First-principles data

Crystal  Symmetry  Functional  Result  measured
Sb2Te3  Pnma  r²SCAN+rVV10  density 6.02 g/cm3; cohesive energy of the solid 2.73 eV/atom  Sb2Te3 (R-3m): density = 6.5 g/cm³ (300 K), cohesive energy = 2.53 eV per atom (heats of formation)
N₇Nb₆  R3̄  PBEsol  mean atomic volume 10.9 Å^3/atom  -